| Crystal | Case | Functional | Remark | Classical electron capture barrier at charge 0 from the configuration coordinate diagram [eV] |
|---|---|---|---|---|
| zincblende SiC | Ag-on-Si substitution, net spin moment: 3 μB for charge 0, 2 μB for charge -1 | DD-r2SCAN | the spin is unsure; from an extrapolated curve; such barriers missed their lab check, and real ones can be far lower | 0.28 |